Calculated properties

According to PBEsol, the (11-20) facet of V4N2PAs in P-6m2, #187 (4.5-Å-thick slab) has a calculated band gap of 0.00 eV.

According to HSE06, Cr12GaSn2 in I4/m, #87 has a calculated band gap of 0.00 eV.

According to PBEsol, the (110) surface of NbCo2Ga in Fm-3m (8.3 Å film) has a calculated band gap of 0.00 eV.

At the HSE06 level, MnFeAl2 in I-4m2, #119 shows a calculated band gap of 0.00 eV.

According to HSE06, the (100) facet of Pb2Sn2S3Te in P-1, #2 (6.9-Å-thick slab) (remark: doubtful: the cells may differ in a second way, such as a distortion that only some of them made, so their differences needn't come from the stated change) has a calculated band gap of 0.27 eV.

According to r²SCAN, a (110) film of TiTa2Ru4Al (about 9 Å thick, with Ag for the outermost Al) has a calculated band gap of 0.00 eV.

At the HISS level, the (010) facet of ordered Sc0.5Ga0.5N in Cm, #8 (5.1-Å-thick slab) shows a calculated band gap of 3.02 eV.

According to PBEsol, YScSe2O6F2 in Pm, #6 has a calculated band gap of 3.60 eV.

At the WC level, the (11-20) facet of CaHgI2 in R-3m, #166 (11.0-Å-thick slab) shows a calculated band gap of 2.19 eV.

According to HSE06, the (110) facet of MgScRhPt in F-43m, #216 (4.5-Å-thick slab) has a calculated band gap of 0.00 eV.

At the PBEsol level, the (010) facet of Y5HfN6 in C2/m, #12 (10.1-Å-thick slab) shows a calculated band gap of 0.00 eV.

At the HSE06 level, the (10-10) facet of Y2RuIn3 in P63/mmc, #194 (10.0-Å-thick slab) shows a calculated band gap of 0.00 eV.

According to HISS, the (100) facet of Rb4IrO4 in I4/m, #87 (16.3-Å-thick slab) (remark: not the ground state) has a calculated band gap of 1.78 eV.

At the r²SCAN level, TaAl in P63/mmc, #194 shows a calculated band gap of 0.00 eV. When TaAl (phase not stated) is measured, the band gap is 0 eV (metallic, no gap).

According to HSE06, the (100) facet of BaAg3In in I4mm, #107 (7.5-Å-thick slab) has a calculated band gap of 0.00 eV.

At the r²SCAN level, a (100) film of Ti3PdAl2 (about 10 Å thick ({110} on the underlying tetragonal axes), with Zn for the outermost Al) (remark: doubtful) shows a calculated band gap of 0.00 eV.

At the HSE03 level, CaAuZn3 in I4mm shows a calculated band gap of 0.00 eV.

At the vdW-DF3-opt2 level, LaIrAl2 in R3m, #160 shows a calculated band gap of 0.00 eV.

According to HSE06, WSiGe in P3212, #153 has a calculated band gap of 0.32 eV.

At the PBEsol level, MgZrNi2Bi2 in I-42d, #122 shows a calculated band gap of 0.17 eV.

According to HSE06, InGa3BNP4 in Cm, #8 has a calculated band gap of 0.86 eV.

According to DD-r²SCANH, FrAu3Se2 in C2/m, #12 has a calculated band gap of 3.31 eV.

According to r²SCAN, In4GaAs3Sb2 in R3m, #160 has a calculated band gap of 0.00 eV.

At the HSE06 level, the (100) facet of Mn4Co3Ni in I4/mmm, #139 (6.0-Å-thick slab) shows a calculated band gap of 0.00 eV.

According to HISS, the (10-10) facet of Ga6P5As in P31m, #157 (5.8-Å-thick slab) has a calculated band gap of 1.96 eV.

At the sX-LDA level, the (001) facet of zirconium tetrafluoride in P21/c, #14 (11.5-Å-thick slab) shows a calculated band gap of 7.14 eV.

At the HSE06 level, ZrSnO4 in Pmma, #51 shows a calculated band gap of 3.57 eV.

At the HISS level, ordered Fe8In0.5Ga0.5 in C2/m, #12 shows a calculated band gap of 0.00 eV.

According to HSE06, the (100) facet of SrCuGaN in P4/nmm, #129 (11.2-Å-thick slab) has a calculated band gap of 0.00 eV.

According to HSE06, the (001) surface of Ca8PN4 in F-43m (5.2 Å film) has a calculated band gap of 0.00 eV.

According to HSE06, the (010) surface of Cu2CdIn2Se5 in Cm (4.1 Å film) has a calculated band gap of 1.81 eV.

According to HISS, Sc2Mn2PbSi in Imma, #74 has a calculated band gap of 0.00 eV.